## bare w-ZnO(10-10), surface Zn atom (bonded to 3 O, and to Cl of the adsorbate; level with the adsorbate-free surface's top heavy atom) beside reacted SiMe3Cl (split into C3H9Si (on O) and Cl (on Zn)), at a coverage of 0.75/nm²
HSE06 ΔSCF on r2SCAN+rVV10 geometries results
remark: its lab check passed, but had no case like this; its calibration, in a metal, may not carry over; other products may be lower
core-level Zn 2p3/2 binding energy (from the vacuum level of the adsorbate-free surface, calibrated to one measured line): 1026.46 eV